Calculated properties

- As dangling bond (backed by one As, one Ga and one In) with added F near the interface of Al2O3 on As-terminated In0.5Ga0.5As(001), in In0.5Ga0.5As, 1.3 Å from the lower As-terminated In0.5Ga0.5As(001)/Al2O3 interface (no. 2): TASK (remark: one site in one model; one charge is only metastable; a lower structure may be missing; the passivant doesn't stay bonded at the defect; the defect moves or rebonds away from this site; a nearby site is lower; a lower state of another sort isn't counted; the same calculation in HSE06 missed its lab check) transition level above valence band of In0.5Ga0.5As (0/-1) -0.57 eV